Computed values

HSE06 on r²SCAN geometries predicts that a Zn atom (neighbours O at 2.00, 2.13 and 2.14 Å; H at 1.65 Å; nearest metal Zn at 2.81 Å; 1.65 Å from the defect) at an O vacancy holding one H (charge 0; as H on metal; the missing O was bonded to 1 Ga and 2 Zn; nearest metals Zn at 1.7 Å, Ga at 1.9 Å, Zn at 2.3 Å, Zn at 3.2 Å and Zn at 3.4 Å) in amorphous Ga-Zn oxide (Ga:Zn = 1:2) (remark: a learned potential made the glass; it may ionize in a larger cell; this form is never the stable one in HSE06) has a s-like net spin within the atom's PAW radius of 0.002 electrons, a l = 1 projected spin population in the atom's PAW augmentation sphere of 0.017 electrons and a d contribution to the atomic spin moment inside the PAW sphere of 0.019 electrons. a mean-field microkinetic model on RPBE//rev-vdW-DF2 (worse than guessing on published processes) gives thermal ALD of RuAl on Al/Ru-terminated RuAl(110) from Ru(EtCp)2, then Al(CH3)3 (doses: 10 Pa for 2 s then 100 Pa for 10 s, with 5 s purges) (remark: this model missed its lab check; the model has no sink for the precursor's carbon, so any that stays limits growth; no growth of RuAl, with solid C favoured; that may be false, as this functional puts deposition too far uphill) a net Al loading per cycle at T = 100 °C of 0.00 atoms/nm², a net Ru loading per cycle at T = 100 °C of 0.00 atoms/nm², a net Al loading per cycle at T = 200 °C of 0.00 atoms/nm², a net Ru loading per cycle at T = 200 °C of 0.00 atoms/nm², a net Al loading per cycle at T = 300 °C of 0.00 atoms/nm² and a net Ru loading per cycle at T = 300 °C of 0.00 atoms/nm². DFT-PBEsol predicts that the band of the bend of OH bonded to Hf and two Zr (the lower in wavenumber of 2 such; one mode per cell) at the reacting site after the step O-HfCl3* + H2O → O-HfCl2(OH)* + HCl (earlier: HfCl4 binds at O-H and loses Cl as HCl) on hydroxylated monoclinic ZrO2(-111), with 4.5 bridging OH per nm² (1.3 nm² cell) (remark: such values missed their lab check in r2SCAN+rVV10; the product may have lower forms) has a wave number (harmonic) of 600 1/cm. ωB97M-V/C-PCM//B3LYP-D4 predicts that the wet-chemical oxidation of SiGe by aqueous peracetic acid as modeled at the Si-H bond of the SiH(GeH3)(OH)-H cluster (3 extra explicit H2O, [etchant] = 1 M, multistep oxidation pathway) (remark: this method missed its lab check; in ωB97M-V/SMD it lies below a neighboring minimum, so is no barrier from that side) has a Gibbs energy change at 25 °C on going from the separated reactants to transition state 1 (Si-O formation accompanied by 2 H transfers) of 75.7 kJ mol⁻¹ and a G(TS2, 2 H transfers) − G(separated reactants) at 25 °C of 73.9 kJ mol⁻¹. DFT-r2SCAN predicts that an O vacancy with added N near the interface of monoclinic HfO2(001) on amorphous SiO2 (0.5 Å into the monoclinic HfO2 from interface 2) (remark: one site in one model; shallow levels aren't counted) has a favored charge state at EF = EV of monoclinic HfO2 of 2 e and a stable q for EF = CBM of monoclinic HfO2 of -1 e. RPBE predicts that a hydrogen–vacancy defect pair (H_i–v_Ag) in Ag in Fm-3m, no. 225 (remark: not checked against measurements) has a relative formation energy of H (most stable site = 0) of 0.53 eV. r²SCAN+rVV10//rev-vdW-DF2 gives H2 on aluminum-terminated γ-TiAl(110) with a pre-existing hydrogen coverage of 8.8 atoms per nm² (surface cell area 1.37 nm²) (remark: the same calculation in rev-vdW-DF2 missed its lab check on clean surfaces; the slab's lower magnetic state isn't used) an adsorption energy E_ads (negative = bound) of 0.04 eV and an adsorption energy penalty vs. the clean surface (positive = weaker binding) of 0.08 eV. DFT-HSE06 gives oxygen interstitial close to the amorphous HfO2/amorphous In3GaZn2O8 interface (interface 1, 1.0 Å into a-HfO2, bonds to 2 Hf + 1 O + 1 Zn (q = +2) and to 1 Hf + 1 In + 1 Zn (q = -2)) (remark: one site in one model; includes a wider rearrangement of the stack; the defect moves or rebonds away from this site; not converged with the cell's size; this method missed its lab check) an effective correlation energy U_eff at charge state +1 of 0.87 eV.